Computed values

| compound | space group | system | theory | remark | result |
|---|---|---|---|---|---|
| RhSb2Ti5 | I4/mcm, no. 140 | (101) face, outermost layer a half-occupied layer of TiRh, subsurface Ti | r²SCAN | - | on-site magnetic moment μ of the outermost Ti atoms 1.39 μ_B |
| orthorhombic perovskite LaO3Tm | - | missing La atom | HSE06 | 4f levels left out | (+/−) charge transition level above the VBM 1.33 eV; (+/−) charge transition level below the CBM 5.12 eV; (−/3−) charge transition level above the VBM 1.53 eV; (−/3−) charge transition level below the CBM 4.92 eV |
| monoclinic BiO3Sc | - | (111) face, outermost layer a half-occupied layer of O, subsurface Bi, from the bulk band edges | HSE06 | - | electron affinity 2.11 eV |
| HfO4Zr | Pc, no. 7 | complex of an Y atom occupying a Hf lattice site and a Ga atom occupying a Hf lattice site, ordered alloy | HSE06 | the host may rearrange around Ga_Hf–Y_Hf(+2); shallow levels aren't counted | highest charge state in which the defect is stable 2 e |